DFT results

Compound	Space group	Case	Theory	Remark	Result
InGaZnO4 in the amorphous state	-	O atom (bonded to 2 In and 1 Zn at 1.91 to 2.06 Å), pristine, quenched model 1	HSE06 on r2SCAN geometries	such values missed their lab check; a learned potential made the glass	¹⁷O quadrupolar coupling constant C_Q 6.41 MHz
α-quartz SiO2	P3_221	Al-Al pair (Al_Si–Al_Si), charge -1, C1 symmetry, atom: the defect's Al, with 4 O as neighbours	HSE06 at r2SCAN's lattice	-	ωE (stiffest axis, all other atoms clamped) 598 cm⁻¹